{"formula": "a shorted capacitor of polar (Pca21) Hf0.5Zr0.5O2 (001) between Ti-ended TiN(111) electrodes", "case": "8 cation planes thick, ordered alloy, rock-salt TiN strained to fit the film, abrupt single-domain model, polarization counted from cubic fluorite, with 1/2 O added and 1/2 H added for each outermost cation at its top interface, polarized toward the top interface", "xc": "PBEsol with a finer k-mesh on r²SCAN+rVV10 geometries", "remark": "the same calculation in HSE06 missed its lab check", "conduction-band offset from the electrode Fermi level (P away from the interface) [eV]": 0.78, "E_C − E_F at the interface that the polarisation points towards [eV]": 0.91, "hole SBH at the interface on the tail side of the polarization vector [eV]": 3.28, "hole Schottky barrier height with polarization pointing toward the interface [eV]": 3.15}
{"formula": "β-Si3N4(10-10) surface with 4.5 NH2 and 4.5 NH groups per nm²", "case": "surface N atom (bonded to 3 H and Si; donating 2 H bonds to N, donating an H bond to O; level with the adsorbate-free surface's top heavy atom) beside reacted acetylacetone (enol) (split into C5H7O2 (with no bond to the surface) and H (on N)), surface concentration Γ = 0.76 nm⁻²", "xc": "HSE06 ΔSCF on r²SCAN+rVV10 geometries", "remark": "its lab check passed, but had no case like this; other products may be lower", "E_B(N 1s) (adsorbate-free surface E_vac = 0, calibrated to one experimental line) [eV]": 404.30, "XPS chemical shift of N 1s from the substrate component [eV]": 2.90}
{"formula": "baddeleyite-type hafnium dioxide", "case": "La–C defect pair (La_Hf–C_O), at the O site with 3 Hf neighbors (average distance 2.08 Å), spin moment 1 μB in the +2 charge state and 2 μB in the +1 charge state, with the +2 charge state in a metastable structure", "xc": "DD-r²SCAN", "remark": "it has rearranged away from the named sites; one charge is never the lowest (negative U)", "ε(1+/2+) − E_v [eV]": 2.69, "E_c − ε(1+/2+) [eV]": 3.89}
{"formula": "amorphous indium-gallium oxide (1:5 In:Ga)", "case": "Ga atom (bonded to 4 O; 2.89 Å from the defect) at interstitial H (charge -1; as a hydroxyl; nearest metals Ga at 2.5 Å, Ga at 2.5 Å, Ga at 2.6 Å, Ga at 2.6 Å and Ga at 2.9 Å)", "xc": "r2SCAN meta-GGA", "remark": "such values missed their lab check; a learned potential made the glass; metals trap two of the electrons, and in HSE06 such forms are almost never as stable as charge +1; includes a lasting rearrangement of the glass", "⁷¹Ga quadrupole coupling constant (C_Q) [MHz]": -28.1, "EFG asymmetry parameter η": 0.51}
{"formula": "splitting of surface-bound CH3CH2I into surface-bound CH2CH2I and one H adatom on Mo(110) with C6H5C2H5 preadsorbed at an areal density of 1.7 nm⁻²", "case": "1.75 nm² cell, PhEt: ethylbenzene", "xc": "r²SCAN+rVV10//rev-vdW-DF2", "remark": "the same calculation in rev-vdW-DF2 missed its lab check on clean surfaces' barriers; the layer rearranges into a higher form than its reference, and a lower one may exist; the search may have missed a lower arrangement of the layer; the clean surface's value is doubtful; the saddle is mainly another motion than the bond's breaking; a reactant or product has no intact minimum; the clean surface's cell may differ in width; further bonds break past the saddle", "transition-state destabilization relative to the clean surface, both energies referenced to the gas (positive = less stable) [eV]": 0.37}
{"formula": "3-layer stack of α-In2Se3-type In2S3 (fourfold side down) in AbBcA BcCaB CaAbC stacking", "case": "stacking notation starts at the bottom, capitals mark anions", "xc": "optB86b-vdW", "remark": "not checked against measurements; rough, as the gap is nearly or fully closed", "VBM relative to the vacuum level above [eV]": -7.160, "E_CBM w.r.t. the vacuum above the top surface [eV]": -7.204}
{"formula": "gaseous Co(CO)(NO)(NCMe)", "case": "name: (acetonitrile)(carbonyl)(nitrosyl)cobalt", "xc": "ωB97M-V//ωB97X-D3(BJ)", "remark": "not checked against measurements; the double hybrid and the other functionals disagree; spin-contaminated; the ion may have a lower form", "AEA with rearrangement upon electron attachment [eV]": 0.96}
{"formula": "amorphous gallium-zinc oxide (5:1 Ga:Zn)", "case": "O atom (bonded to 3 Ga; 3.71 Å from the defect) at an O vacancy holding one H (charge +1; as H on metal; the missing O was bonded to 3 Ga; nearest metals Ga at 1.8 Å, Ga at 2.1 Å, Ga at 2.9 Å, Ga at 3.1 Å and Ga at 3.7 Å)", "xc": "r2SCAN meta-GGA", "remark": "not checked against measurements; a learned potential made the glass; includes a lasting rearrangement of the glass; without the cell's charged background, about 0.2 eV higher per unit of positive charge; with the core hole its sign may differ", "initial-state O 1s core-level shift (CLS) from the mean O binding energy in the defect-free film [eV]": -0.08, "initial-state O 1s core-level binding energy shift relative to the same atom in the defect-free structure [eV]": -0.46}
{"formula": "amorphous In-Ga-Zn-O (In:Ga:Zn = 1:3:6)", "case": "Ga atom (bonded to 4 O; 3.36 Å from the defect) at interstitial H (charge -1; as a hydroxyl; nearest metals Zn at 2.3 Å, Zn at 2.3 Å, Zn at 2.6 Å, Zn at 2.7 Å and In at 2.8 Å)", "xc": "r2SCAN meta-GGA", "remark": "not checked against measurements; a learned potential made the glass; metals trap two of the electrons, and in HSE06 such forms are almost never as stable as charge +1; without the cell's charged background, about 0.2 eV higher per unit of positive charge; with the core hole its sign may differ", "initial-state Ga 1s core-level shift (CLS) from the mean Ga binding energy in the defect-free film [eV]": -0.18, "initial-state Ga 1s core-level binding energy shift relative to the same atom in the defect-free structure [eV]": -0.10}
{"formula": "In_4 cluster on a 1T-PtSe2 monolayer", "case": "lowest total energy among the structures sampled, no cluster-surface reaction", "xc": "r²SCAN+rVV10 in VASP", "remark": "this method missed its lab check", "cohesive energy per atom of the adsorbed cluster, including its bonding to the surface, vs. free atoms (positive = bound) [eV]": 1.98}
{"formula": "GaP (gallium monophosphide)", "case": "substitutional Hg on the Ga site (Hg_Ga), charge 0, spin 1/2, about Cs symmetry, nucleus: P with 4 Ga at 2.36 to 2.37 Å, 3.76 Å from the atom with the most spin, mean of 2 alike", "xc": "PBEsol on HSE06 geometries", "remark": "probably depends on the cell's size; sensitive to the k-mesh", "site spin magnetisation (Voronoi-cell integration) [electrons]": 0.032}
{"formula": "bare (110) surface of RuAl", "case": "ordered monolayer of the thiol C6H6S (R-SH → RS* + ½ H2, R = phenyl), surface density 3.19 molecules per nm², 2 in each cell", "xc": "r²SCAN+rVV10 on rev-vdW-DF2 geometries", "remark": "not checked against measurements; r2SCAN+rVV10's magnetism here may be an artefact", "work function of the unfunctionalized surface [eV]": 4.82}
{"formula": "amorphous indium-zinc oxide (2:1 In:Zn)", "case": "Zn atom (bonded to 3 O; to 4 O without the defect; 1.99 Å from the defect) at an O vacancy with one H 2.8 Å away (charge -1; as H on metal; the missing O was bonded to 3 In; the metals nearest to the vacant site are In at 1.4 Å, Zn at 2.0 Å, Zn at 2.4 Å, In at 2.5 Å and Zn at 3.2 Å)", "xc": "LAK on r²SCAN geometries", "remark": "such values missed their lab check; a learned potential made the glass; the structure isn't a minimum in HSE06; it may ionize in a larger cell; metals trap two of the electrons, and in HSE06 such forms are almost never as stable as charge +1", "zinc-67 quadrupolar coupling C_Q [MHz]": 19.4}
{"formula": "clean bixbyite In2O3(111) surface", "case": "F atom (bonded to 2 In of the surface; F-surface In 2.20 to 2.24 Å; one of 2 alike) of reacted NF3 (split into NO (with O from the slab, on O) and 3 × F (on In)), surface concentration Γ = 0.56 nm⁻²", "xc": "PBEsol ΔSCF on r²SCAN+rVV10 geometries", "remark": "its lab check passed, but had no case like this; other products may be lower", "E_B(F 1s) (adsorbate-free surface E_vac = 0, calibrated to one experimental line) [eV]": 688.90}
{"formula": "gaseous Ni(OH)(dmamp)", "case": "name: (1-dimethylamino-2-methyl-2-propoxo)(hydroxo)nickel", "xc": "G0W0@ωB97X-D3(BJ)//ωB97X-D3(BJ)", "remark": "not checked against measurements", "binding energy of occupied level 31 counted down from the HOMO, degenerate levels counted once [eV]": 15.1, "binding energy of occupied level 32 counted down from the HOMO, degenerate levels counted once [eV]": 15.2, "binding energy of occupied level 33 counted down from the HOMO, degenerate levels counted once [eV]": 15.4, "binding energy of occupied level 34 counted down from the HOMO, degenerate levels counted once [eV]": 16.5, "binding energy of occupied level 35 counted down from the HOMO, degenerate levels counted once [eV]": 16.7, "binding energy of occupied level 36 counted down from the HOMO, degenerate levels counted once [eV]": 16.9}
{"formula": "amorphous In-Ga-Zn-O (In:Ga:Zn = 10:1:1)", "case": "O atom (bonded to 3 In and 1 Zn; 3.61 Å from the defect) at interstitial H (charge -1; as a hydroxyl; nearest metals In at 2.6 Å, In at 2.6 Å, In at 2.8 Å, In at 2.9 Å and Zn at 2.9 Å)", "xc": "r2SCAN meta-GGA", "remark": "such values missed their lab check; a learned potential made the glass; metals trap two of the electrons, and in HSE06 such forms are almost never as stable as charge +1; includes a lasting rearrangement of the glass; the sign means little, as η is near 1", "¹⁷O quadrupolar coupling constant C_Q [MHz]": 1.66, "EFG asymmetry parameter η": 0.91}